First-principles data

HSE06 hybrid DFT run on trigonal Ta2Sr4O9 (space group #165) finished: ΔEf = -3.06 eV/atom
r2SCAN meta-GGA run on hexagonal AuBaSi (space group #194) finished: ρ_calc = 7.38 g/cm³, formation energy with respect to competing phases = 49 meV atom⁻¹, crystal binding energy relative to isolated atoms = 4.04 eV/atom, density of states at the Fermi energy = 0.70 per eV per atom
r2SCAN meta-GGA run on hexagonal Ta2MgB6 (space group #191) finished: computed energy gap = 0.00 eV
r2SCAN meta-GGA run on monoclinic Al2O3 (001) surface (space group #15) (remark: may be polar) finished: surface formation energy = 1.76 J/m²; vs lab value: Al2O3 (phase not stated): mean surface energy 0.905 J/m² (polycrystal)
r2SCAN meta-GGA run on trigonal Sn2Ta7NaC6 (space group #164) finished: ΔEf = -0.56 eV/atom
r2SCAN meta-GGA run on cubic Ni8O7 (space group #225) finished: maximum atomic magnetic moment μ_max = 1.57 Bohr magnetons, saturation magnetic polarisation Js = 0.00 T, E(lowest non-FM order) − E(FM) = -161 meV per magnetic atom
r2SCAN meta-GGA run on cubic Rh2ZnSe4 (space group #227) finished: atomic volume = 20.4 Å3/atom
r2SCAN meta-GGA run on monoclinic ZrTh3Na8Te12 (26-1) surface (space group #5) finished: surface formation energy = 0.33 J/m²
r²SCAN+rVV10 run on orthorhombic Cd2BaTe3 (space group #31) finished: ρ_calc = 5.45 g/cm³, formation energy with respect to competing phases = 89 meV atom⁻¹, crystal binding energy relative to isolated atoms = 3.03 eV/atom
r2SCAN meta-GGA run on triclinic Mg6Bi2O9 (space group #2) finished: ΔEf = -2.43 eV/atom
r2SCAN meta-GGA run on orthorhombic La3Ge2Si (space group #63) (remark: the magnetic order is undecided) finished: maximum atomic magnetic moment μ_max = 0.05 Bohr magnetons, saturation magnetic polarisation Js = 0.02 T, spin polarization ratio at the Fermi energy (absolute value) = 12 %, E(lowest non-FM order) − E(FM) = 1 meV per magnetic atom
the study of a defect (r²SCAN, against HSE06's band edges) run on rhombohedral ZnMgTeSe (space group #160), H_i finished: ΔEf of the defect at midgap under optimal growth conditions for its formation = 2.06 eV
r2SCAN meta-GGA run on monoclinic Zr2HfC2 (space group #15), Cu as a dilute alloying solute finished: enthalpy of dissolution per Cu atom = 1.78 eV, solution energy of Cu at the solubility limit = 2.15 eV, change in crystal volume on incorporating a single copper impurity = 9.8 Å³, change in heat of solution ΔH_sol on going from the elemental reference to saturation = 0.37 eV
r2SCAN meta-GGA run on tetragonal Hf3Y2Te2 (space group #139) finished: atomic volume = 25.6 Å3/atom
r²SCAN+rVV10 run on tetragonal Sn4Ni8Hf7Sb4 (space group #119) finished: ΔEf = -0.68 eV/atom
evGW0 from r²SCAN run on triclinic Mo6MgCaS8 (space group #1) finished: Eg^dir (evGW₀) = 2.05 eV
r2SCAN meta-GGA run on monoclinic Mo2Nb2C3 (space group #12) finished: bulk modulus B = 228 GPa
r²SCAN+U run on triclinic Cu3Ge2Nb2O12 (space group #1) finished: maximum atomic magnetic moment μ_max = 0.74 Bohr magnetons, saturation magnetic polarisation Js = 0.00 T, E(lowest non-FM order) − E(FM) = -2 meV per magnetic atom
r²SCAN+rVV10 run on La2SbS (space group R-3m), (10-17) surface finished: work function Φ = 2.95 eV
r2SCAN meta-GGA run on tetragonal Mo3B2 (space group #127) (remark: −1.97 eV on another face) finished: r2SCAN-calculated fluorine adsorption energy ΔE_F = -1.52 eV
r²SCAN+rVV10 run on SrPbS2 (space group R-3m), (10-14) surface finished: valence band maximum below the vacuum level = 4.50 eV
r2SCAN meta-GGA run on tetragonal W2TiB4 (110) surface (space group #131) finished: work function Φ = 4.48 eV
HSE06 hybrid DFT run on rhombohedral H6SiC2P2O6 (space group #148) finished: computed energy gap = 6.78 eV
r2SCAN meta-GGA run on rhombohedral PtCaO3 (space group #148) finished: magnetic moment per atom = 0.00 Bohr magnetons per atom